{"formula": "IrIn2", "sg": "Fddd", "case": "-0.75% uniaxial strain along [100]", "xc": "r2SCAN", "remark": "doubtful: the result may have an error that comes from the set-up or the analysis", "longest In bond length in the first coordination shell [Å]": 3.151}
{"formula": "Fe4Ni3Mn", "sg": "Pmmm", "xc": "HSE06", "remark": "doubtful: it relaxed to a cell whose proportions differ from the given one's by over 8%", "formation energy per atom [eV/atom]": -0.1}
{"formula": "Ag7In", "sg": "Pmmm", "xc": "r2SCAN", "formation energy per atom [eV/atom]": 0.0}
{"formula": "Zr6N6TeS2", "sg": "P-31m", "xc": "HSEsol", "calculated lowest direct bandgap [eV]": 1.040}
{"formula": "TmZnSn", "sg": "P63/mmc", "xc": "HSE06", "remark": "doubtful: the cells may be in different spin or electronic states, so their differences needn't come from the stated change", "net spin moment [μB per atom]": 0.3}
{"formula": "BaLiBi", "sg": "P63/mmc", "xc": "WC", "Debye temperature from elastic constants [K]": 204.0}
{"formula": "MgZr3As", "sg": "Pm-3m", "xc": "r2SCAN", "Poisson's ratio (Hill)": 0.300, "aggregate compressional wave velocity VP [km/s]": 5.492, "polycrystalline transverse sound velocity [km/s]": 2.934, "Debye temperature from elastic constants [K]": 331.9}
{"formula": "FeAg3F7", "sg": "Cmmm", "xc": "r2SCAN", "atomic volume [Å³ per atom]": 14}
{"formula": "Na4TeO5", "sg": "I4", "case": "+0.5% (110) biaxial strain", "xc": "HSE06", "calculated lowest direct bandgap [eV]": 3.791, "energy relative to the unstrained structure [meV per atom]": 0.196, "average in-plane stress (σxx + σyy)/2 (tensile > 0) [GPa]": 0.476}
{"formula": "Hf3Zr3FeSb2", "sg": "P-62m", "xc": "HSE03+SOC", "calculated band gap [eV]": 0.0}
{"formula": "WAu2Ni2", "sg": "C2/m", "xc": "LDA", "calculated band gap [eV]": 0.0}
{"formula": "Ru5RhPt2", "sg": "P3m1", "xc": "optB88-vdW", "density of states N(E) averaged over approximately EF ± 0.2 eV [states/eV per atom]": 1.045}